Calculated properties

| formula | space group | method | formation energy referenced to the Cm phases of InGa2Al2As5 and InGa2Al2P5 [meV atom⁻¹] | hole eff. mass (directional harmonic avg.) [m_0] |
|---|---|---|---|---|
| ordered In0.2Ga0.4Al0.4As0.8P0.2 | Cm | DFT-PBE | 6.763 | 0.136 |